| crystal | case | functional | integrated spin magnetization in the atom's Voronoi volume [electrons] |
|---|---|---|---|
| m-HfO2 | Pd incorporated on the Hf sublattice (Pd_Hf), charge +2, spin 1, about C1 symmetry, nucleus: Hf with 7 O at 2.02 to 2.28 Å, 4.11 Å from the atom with the most spin | DD-PBE0 on HSE06 geometries | -0.011 |